## a free-standing (001) film of 6 cation layers cut from polar orthorhombic (Pca21) HfO2, polar axis c, with 2 HF taken up on each face per 26 Å² cell, faces named by its polarization as cut
r²SCAN+rVV10 results
remark: not checked against measurements; the film left that phase as it relaxed, and what it became depends on the search
layer-resolved ECoN, cation layer 1 from the positive (P+) polar surface: 6.9
layer-resolved ECoN, cation layer 2 from the positive (P+) polar surface: 6.8
layer-resolved ECoN, cation layer 3 from the positive (P+) polar surface: 6.7
layer-resolved ECoN, cation layer 4 from the positive (P+) polar surface: 6.7
layer-resolved ECoN, cation layer 5 from the positive (P+) polar surface: 6.8
layer-resolved ECoN, cation layer 6 from the positive (P+) polar surface: 6.8

## free-standing (011) slab of polar orthorhombic (Pca21) Hf0.5Zr0.5O2 with 8 cation layers, polar axis along c, alternating Hf and Zr planes, clean surfaces labeled by the as-cut polarization
r²SCAN+rVV10 results
remark: not checked against measurements; the film left that phase as it relaxed, and what it became depends on the search
layer-resolved ECoN, cation layer 1 from the positive (P+) polar surface: 5.6
layer-resolved ECoN, cation layer 2 from the positive (P+) polar surface: 6.5
layer-resolved ECoN, cation layer 3 from the positive (P+) polar surface: 6.3
layer-resolved ECoN, cation layer 4 from the positive (P+) polar surface: 6.4
layer-resolved ECoN, cation layer 5 from the positive (P+) polar surface: 6.4
layer-resolved ECoN, cation layer 6 from the positive (P+) polar surface: 6.3

## free-standing (111) slab of polar orthorhombic (Pca21) ZrO2 with 2 cation layers, polar along c, 4 O removed from each face per 46 Å² cell and 2 F added per O removed, polarity labels refer to the as-cut slab
r²SCAN+rVV10 results
remark: not checked against measurements; the film left that phase as it relaxed, and what it became depends on the search; the phase may yet survive in DFT
layer-resolved ECoN, cation layer 1 from the positive (P+) polar surface: 6.6
layer-resolved ECoN, cation layer 2 from the positive (P+) polar surface: 6.3